First-principles data

When a B atom (in BF2; bonded to 2 F, and to 2 O of the surface) of reacted BF3 (split into BF2 (on Hf and O) and F (on Hf)) on bare (001) surface of monoclinic HfO2 (coverage 0.95 per nm²) is calculated with r2SCAN on r2SCAN+rVV10 geometries (remark: the surface is metastable, as it has a lower form; other products may be lower), the ground-state Bader charge of B is 2.43 e, the B Bader charge (core-hole state, incl. hole charge) is 2.17 e and the Bader electrons gained by the adsorbate upon core-hole creation (overestimates the charge transfer) is 0.82.

When the band of the symmetric Si-O stretch of O bonded to Ga and Si (mixed with the Ga-O stretch of O bonded to Ga and Si; one mode per cell) at the reacting site after the step O-H* + O-Si(SiCl3)Cl2* → (O)2Si(SiCl3)Cl* + HCl (earlier: Si2Cl6 binds at O-H and loses Cl as HCl; SiCl3 = trichlorosilyl) on OH-terminated amorphous InGaZnO4 (6.9 OH nm⁻²) (1.2 nm² cell) is calculated with rev-vdW-DF2 (remark: such values missed their lab check in r2SCAN+rVV10; one small patch, and a learned potential made the glass; the product may have lower forms), the harmonic normal-mode frequency is 900 cm^-1.